DFT results

At the DFT (PBEsol) level, Ni2AgAl4 in R-3m shows a lowest optical phonon at the zone centre (negative if imaginary) of 98.31 cm⁻¹.
At the vdW-DF-C09 level, TaNb2WTe8 in P-6m2, #187 shows a density of states within about 0.4 eV of the Fermi level of 0.627 states/eV per atom.
At the DD-RSH-CAM level, kesterite-type copper zinc silicon sulfide shows a computed smallest direct gap of 3.479 eV. As measured, Cu2ZnSiS4 (wurtz-stannite, Pmn21) has a smallest direct gap of 3.32 eV (300 K).
According to MACE-MPA-0 (machine-learned potential), FeCo3B4 in Pmm2, #25 has a volume of 8 Å³/atom.